compound  space group  case  method  remark  result
In4Al2NSb3As2  Pm, no. 6  -  HSEsol  -  calculated band gap 0.00 eV
CsBrI2  R-3m, no. 166  -  vdW-DF-cx  -  C33 45.42 GPa; C44 1.98 GPa; Poisson's ratio (Voigt–Reuss–Hill average) 0.303; longitudinal sound velocity vl (polycrystalline) 2.010 km/s; polycrystalline shear wave velocity 1.068 km/s; Debye temperature from elastic wave velocities 102.1 K
Zr4Sc2C3  C2/m  -  PBEsol  -  bulk modulus 113 GPa
MnCo3Ga4  P4/mmm, no. 123  +1% strain applied along the [001] axis  HSE06  -  net magnetic moment μ 0.87 μB per atom
α-SnS  Pnma  -1.5% biaxial strain in the (001) plane  PBEsol  without LO-TO splitting  ω_max(Γ) 279 cm-1
CsTlCu2Br2Cl2  C2  -  BEEF-vdW  -  average volume per atom 37.6 A^3/atom
Ca4Mg2SSe5  C2/m, no. 12  -  WC  doubtful: it includes the strain energy of another functional's geometry  alloy formation enthalpy from the C2/m parent compounds Mg6SSe5 and Ca6SSe5 25.81 meV per atom
Sr4SbAs  Cmcm, no. 63  -  GAM  -  formation energy from the elements -0.48 eV atom⁻¹
B2AsSb  R3m, no. 160  ε_biax = +2.4% in the (0001) plane  HSE06  -  calculated band gap 1.39 eV
Ag4RhNi  I422, no. 97  -  r2SCAN  -  volumetric mass density 9.964 g/cc; mean nearest-neighbour (NN) spacing 2.600 Å; lattice parameter along the a axis 6.475 Å; unit-cell parameter c 4.715 Å; average nearest-neighbor distance at the 4-coordinate Ag site 2.722 Å
TiTaMoRu3  P3m1, no. 156  -  optB86b-vdW  -  electronic DOS in a window of about ±0.2 eV centered on the Fermi energy 1.246 states/eV per atom
NbAsS  Immm  -  SevenNet-0 (machine-learned potential)  -  average volume per atom 17.7 A^3/atom
Zr3S4Te2  P3m1, no. 156  ε_biax = -2% in the (0001) plane  r2SCAN+D3(BJ)  -  lattice parameter along the a axis 3.687 Å; unit-cell parameter c 18.77 Å; volumetric mass density 4.936 g/cc; mean nearest-neighbour (NN) spacing 2.622 Å; minimum first-shell coordination distance d_min of Te 2.891 Å; longest Te bond length in the first coordination shell 2.893 Å
ScZrLiZn  P4mm, no. 99  -  PBEsol  -  formation energy from the elements -0.02 eV atom⁻¹
La2InGa3Al4  Amm2  +1.6% uniaxial strain along [001]  PBEsol  -  min. optical phonon freq. at Γ (imag. as negative) 69.30 cm-1
Pt3Pd2Cu  P-3m1, no. 164  -  PBEsol  -  min. optical phonon freq. at Γ (imag. as negative) 39.97 cm-1; phonon-limited basal-plane resistivity at 300 K 8.454 uOhm cm; c-axis electron-phonon resistivity at 300 K 13.60 uOhm cm; electron-phonon coupling constant λ 0.325; mean free path le of conduction electrons at 300 K 7.512 nm